r²SCAN gives a Zn atom (bonded to 4 O; 3.84 Å from the defect) (the lower in shift of 2 such) at an O vacancy holding one H (charge -1; as H on metal; the missing O was bonded to 1 Ga and 2 Zn; nearest metals Ga at 1.5 Å, Zn at 1.5 Å, Zn at 1.9 Å, Zn at 3.1 Å and Zn at 3.2 Å) in non-crystalline Ga-Zn oxide of metal composition Ga:Zn = 1:5 (remark: not checked against measurements; a learned potential made the glass; it may ionize in a larger cell; metals trap two of the electrons, and in HSE06 such forms are almost never as stable as charge +1; without the cell's charged background, about 0.2 eV higher per unit of positive charge; with the core hole its sign may differ) an initial-state Zn 1s binding-energy shift (relative to its element's mean in the defect-free film) of -0.34 eV and an initial-state Zn 1s binding-energy shift (relative to the same atom without the defect) of -0.04 eV.
r²SCAN predicts that a Zn atom (with a share of the trapped electrons; neighbours O at 1.99, 2.05 and 2.11 Å; nearest metal Ga at 2.41 Å; 4.47 Å from the defect) at an O vacancy holding one H (charge -1; as H on metal; the missing O was bonded to 1 Ga and 3 Zn; nearest metals Ga at 1.8 Å, Zn at 2.0 Å, Zn at 2.0 Å, Zn at 2.6 Å and In at 3.3 Å) in amorphous In-Ga-Zn oxide (In:Ga:Zn = 1:3:6) (remark: not checked against measurements; a learned potential made the glass; it may ionize in a larger cell; metals trap two of the electrons, and in HSE06 such forms are almost never as stable as charge +1; without the cell's charged background, about 0.2 eV higher per unit of positive charge; with the core hole its sign may differ) has an initial-state Zn 1s binding-energy shift (relative to its element's mean in the defect-free film) of 0.39 eV and an initial-state Zn 1s binding-energy shift (relative to the same atom without the defect) of 0.49 eV.
r²SCAN gives a Zn atom (bonded to 4 O; 3.87 Å from the defect) at an O vacancy (charge 0; the missing O was bonded to 2 Ga and 1 Zn; nearest metals Ga at 1.5 Å, Ga at 1.6 Å, Zn at 1.6 Å, Zn at 3.7 Å and Ga at 3.8 Å) in non-crystalline Ga-Zn oxide of metal composition Ga:Zn = 2:1 (remark: not checked against measurements; a learned potential made the glass; with the core hole its sign may differ) an initial-state Zn 1s binding-energy shift (relative to its element's mean in the defect-free film) of 0.07 eV and an initial-state Zn 1s binding-energy shift (relative to the same atom without the defect) of 0.04 eV.
r²SCAN gives a Zn atom (bonded to 4 O; 2.38 Å from the defect) at interstitial H (charge +1; as a hydroxyl; nearest metals Zn at 2.4 Å, Zn at 2.5 Å, Zn at 2.6 Å, Zn at 3.2 Å and Zn at 3.2 Å) in non-crystalline Ga-Zn oxide of metal composition Ga:Zn = 1:2 (remark: not checked against measurements; a learned potential made the glass; without the cell's charged background, about 0.2 eV higher per unit of positive charge; with the core hole its sign may differ) an initial-state Zn 1s binding-energy shift (relative to its element's mean in the defect-free film) of -0.38 eV and an initial-state Zn 1s binding-energy shift (relative to the same atom without the defect) of 0.05 eV.
r²SCAN predicts that a Zn atom (bonded to 4 O; 3.04 Å from the defect) at interstitial H (charge +1; as a hydroxyl; nearest metals Ga at 2.2 Å, Zn at 2.4 Å, Zn at 2.6 Å, Ga at 2.9 Å and In at 2.9 Å) in amorphous oxide with a metal composition of In:Ga:Zn = 2:1:3 (remark: not checked against measurements; a learned potential made the glass; without the cell's charged background, about 0.2 eV higher per unit of positive charge; with the core hole its sign may differ) has an initial-state Zn 1s binding-energy shift (relative to its element's mean in the defect-free film) of 0.01 eV and an initial-state Zn 1s binding-energy shift (relative to the same atom without the defect) of 0.14 eV.
r²SCAN predicts that a Zn atom (bonded to 4 O; 3.55 Å from the defect) (the lower in shift of 2 such) at interstitial H (charge -1; as H on metal; nearest metals Zn at 1.6 Å, In at 1.9 Å, Zn at 2.7 Å, Zn at 3.0 Å and Zn at 3.1 Å) in non-crystalline In-Zn oxide of metal composition In:Zn = 1:3 (remark: not checked against measurements; a learned potential made the glass; usually not the lowest form at this charge; without the cell's charged background, about 0.2 eV higher per unit of positive charge; with the core hole its sign may differ) has an initial-state Zn 1s binding-energy shift (relative to its element's mean in the defect-free film) of -0.07 eV and an initial-state Zn 1s binding-energy shift (relative to the same atom without the defect) of 0.25 eV.
r²SCAN predicts that a Zn atom (bonded to 6 O; 3.85 Å from the defect) at an O vacancy (charge +2; the missing O was bonded to 2 Ga and 2 Zn; nearest metals Ga at 1.9 Å, Zn at 2.2 Å, Zn at 2.3 Å, Ga at 3.3 Å and Zn at 3.6 Å) in non-crystalline Ga-Zn oxide of metal composition Ga:Zn = 1:1 (remark: not checked against measurements; a learned potential made the glass; includes a lasting rearrangement of the glass; without the cell's charged background, about 0.2 eV higher per unit of positive charge; with the core hole its sign may differ) has an initial-state Zn 1s binding-energy shift (relative to its element's mean in the defect-free film) of -0.43 eV and an initial-state Zn 1s binding-energy shift (relative to the same atom without the defect) of 0.20 eV.